DFT results

We ran DFT (r2SCAN) on MgHfGa6 (P4/mmm) and found that its avg. Bader vol. (Mg) is 5.9 Å3, its avg. Bader vol. (Hf) is 15.2 Å3 and its avg. Bader vol. (Ga) is 19.2 Å3.
When Ag3ZnGa6 (P-3m1) is calculated with DFT (r2SCAN), the avg. Bader vol. (Ag) is 18.1 Å3, the avg. Bader vol. (Zn) is 15.0 Å3 and the avg. Bader vol. (Ga) is 16.7 Å3.
We ran r2SCAN+U on Ba2Cu2CrF12 (P-1) and found that its avg. Bader vol. (Ba) is 23.5 Å3, its avg. Bader vol. (Cu) is 8.6 Å3, its avg. Bader vol. (Cr) is 6.4 Å3 and its avg. Bader vol. (F) is 13.0 Å3.
When EuCoTeO6 (P-31c) is calculated with r2SCAN+U, the avg. Bader vol. (Eu) is 15.7 Å3, the avg. Bader vol. (Co) is 7.1 Å3, the avg. Bader vol. (Te) is 8.5 Å3 and the avg. Bader vol. (O) is 13.2 Å3.
We ran r2SCAN+U+rVV10 on KAgMnBr5 (C2/c) and found that its avg. Bader vol. (K) is 22.3 Å3, its avg. Bader vol. (Ag) is 18.2 Å3, its avg. Bader vol. (Mn) is 15.0 Å3 and its avg. Bader vol. (Br) is 38.4 Å3.
We ran DFT (r2SCAN) on CaCoZn (Cm) and found that its avg. Bader vol. (Ca) is 15.0 Å3, its avg. Bader vol. (Co) is 20.4 Å3 and its avg. Bader vol. (Zn) is 21.0 Å3.
When Gd3Co2Ge3 (Cmcm) is calculated with DFT (r2SCAN), the avg. Bader vol. (Gd) is 18.4 Å3, the avg. Bader vol. (Co) is 16.4 Å3 and the avg. Bader vol. (Ge) is 23.1 Å3.
When TiRuPt (Cm) is calculated with DFT (r2SCAN), the avg. Bader vol. (Ti) is 9.1 Å3, the avg. Bader vol. (Ru) is 15.8 Å3 and the avg. Bader vol. (Pt) is 19.1 Å3.